First-principles data

Au3CuIn (P21/c), (001) surface, 4.2 Å film
functional: r2SCAN+SOC
density of states within about 0.2 eV of the Fermi level: 0.288 states/eV per atom

hexagonal PtIrTi (No. 194)
functional: HSE03+SOC
calculated band gap: 0.00 eV

monoclinic Pd<sub>2</sub>La<sub>2</sub>Mg<sub>3</sub> (No. 12)
functional: r2SCAN
density of states within about 0.2 eV of the Fermi level: 0.601 states/eV per atom

Ca4InSb (P4/mmm), P substituting for Sb, 1 in 4
functional: PBEsol
substitution energy: 0.11 eV

hexagonal Ru<sub>6</sub>MgAs<sub>4</sub> (No. 187), neutral magnesium on the arsenic site (Mg<sub>As</sub>) (6-fold site), 33-atom cell
functional: r2SCAN
density of states within about 0.4 eV of the Fermi level: 0.730 states/eV per atom

Sr2MgIn2 (P4/mbm)
functional: vdW-DF2
density of states within about 0.2 eV of the Fermi level: 0.874 states/eV per atom

monoclinic Hf<sub>2</sub>S<sub>3</sub>Se (No. 11), neutral interstitial hydrogen (H<sub>i</sub>), 24-atom cell
functional: r2SCAN+D3(BJ)
largest shift of a host atom: 0.112 Å

tetragonal Cu<sub>4</sub>La<sub>3</sub>P<sub>4</sub>O<sub>2</sub> (No. 139), (101)-oriented surface, 11.8 Å film
functional: r2SCAN+rVV10
work function: 4.22 eV

L21 Co<sub>2</sub>MnGe, cobalt-site arsenic (As<sub>Co</sub>), 12.5% As
functional: PBEsol+SOC
density of states within about 0.4 eV of the Fermi level: 0.560 states/eV per atom
net spin moment of the cell: 20.03 μB
largest spin moment on one atom: 3.131 μB
largest orbital moment on one atom, in size: 0.044 μB

tetragonal Ti<sub>3</sub>ZrGe<sub>2</sub> (No. 107), neutral interstitial nitrogen (N<sub>i</sub>), 30-atom cell
functional: HSE06
density of states within about 0.4 eV of the Fermi level: 0.668 states/eV per atom

hexagonal In<sub>3</sub>CuAg<sub>3</sub> (No. 194), (10-10)-oriented surface, 14.4 Å film
functional: HSEsol
work function: 4.14 eV

hexagonal AlMn<sub>4</sub>C<sub>2</sub>As (No. 187), (11-20)-oriented surface, 5.8 Å film
functional: HSE06
density of states within about 0.2 eV of the Fermi level: 0.283 states/eV per atom
spin polarisation near the Fermi level: -11.09 %
largest spin moment on one atom: 3.107 μB

rhombohedral NbS<sub>2</sub> (No. 160), two-dimensional (2D) nanosheet, 2 layers
functional: r2SCAN+D3(BJ)
work function: 5.45 eV

delta′-NbN (P63/mmc), La substituting for Nb, 1 in 18
functional: PBEsol
substitution energy: 2.10 eV

monoclinic Zn<sub>2</sub>STe (No. 8), tellurium-site bismuth (Bi<sub>Te</sub>) (site 2 of 3), 1 in 9
functional: MACE-MPA-0+D3(BJ) (machine-learned potential)
substitution energy: 1.51 eV

cubic V<sub>4</sub>ZrHf (No. 216), hafnium-site molybdenum (Mo<sub>Hf</sub>), 1 in 4
functional: HSE06
density of states within about 0.4 eV of the Fermi level: 1.367 states/eV per atom

tetragonal Cu<sub>3</sub>Rh (No. 139), copper-site lithium (Li<sub>Cu</sub>) (site 1 of 2), 1 in 24
functional: r2SCAN+rVV10
substitution energy: -0.16 eV

MgZnSn (Cmc21), Cd substituting for Zn, 1 in 8
functional: PBEsol
density of states within about 0.4 eV of the Fermi level: 0.264 states/eV per atom

tetragonal Al<sub>2</sub>AsP (No. 123)
functional: r2SCAN
remark: doubtful
density of states within about 0.4 eV of the Fermi level: 0.335 states/eV per atom

monoclinic NbTa<sub>3</sub>C (No. 12), (110)-oriented surface, 6.3 Å film
functional: HSE06
density of states within about 0.2 eV of the Fermi level: 0.557 states/eV per atom

hexagonal Ga<sub>9</sub>Ir<sub>2</sub>Ba (No. 191)
functional: vdW-DF
density of states within about 0.4 eV of the Fermi level: 0.213 states/eV per atom

Heusler GaNi<sub>2</sub>V, vanadium-site titanium (Ti<sub>V</sub>), 1 in 8
functional: HSE06
remark: doubtful: it includes the strain energy of another functional's geometry
substitution energy: -0.96 eV

cubic Fe<sub>4</sub>MnSc (No. 216), neutral scandium on the iron site (Sc<sub>Fe</sub>), 24-atom cell, from the pure elements
functional: r2SCAN+rVV10
formation energy: 0.70 eV

rhombohedral Sn<sub>8</sub>AgAu<sub>6</sub> (No. 148), (0001)-oriented surface, 12.5 Å film
functional: PBEsol
surface energy: 0.36 J/m2

tetragonal PdMgSrGe<sub>2</sub> (No. 119)
functional: MACE-MPA-0 (machine-learned potential)
formation energy: -0.60 eV/atom

monoclinic Al<sub>4</sub>Np (No. 15), aluminum-site zinc (Zn<sub>Al</sub>) (12-fold site), 1 in 24
functional: LDA
remark: not the ground state
density of states within about 0.4 eV of the Fermi level: 1.539 states/eV per atom
spin polarisation near the Fermi level: 67.95 %
net spin moment of the cell: 24.26 μB
largest spin moment on one atom: 3.412 μB

monoclinic Ti<sub>2</sub>ZrHfSi<sub>8</sub> (No. 6), titanium-site tantalum (Ta<sub>Ti</sub>) (site 1 of 2), 1 in 4
functional: PBEsol
density of states within about 0.4 eV of the Fermi level: 0.327 states/eV per atom

tetragonal Ru<sub>4</sub>WV<sub>5</sub> (No. 123), (110)-oriented surface, 8.5 Å film
functional: r2SCAN+SOC
remark: doubtful: it includes the strain energy of another functional's geometry
surface energy: 2.73 J/m2

ScIn2AlN4 (R3m)
functional: PBEsol
lowest optical phonon at the zone centre (negative if imaginary): 103.3 cm⁻¹

Fe4Pt3Pd2 (C2/m), (100) surface, 8.0 Å film
functional: r2SCAN+rVV10
remark: doubtful
spin polarisation near the Fermi level: -61.19 %

monoclinic Al<sub>5</sub>Ni<sub>4</sub>Co (No. 12), (100)-oriented surface, 11.7 Å film
functional: SCAN+rVV10
remark: doubtful: it includes the strain energy of another functional's geometry
surface energy: 2.44 J/m2

IrNi2 (I4/mmm), (001) surface, 15.4 Å film
functional: r2SCAN+rVV10
density of states within about 0.2 eV of the Fermi level: 1.628 states/eV per atom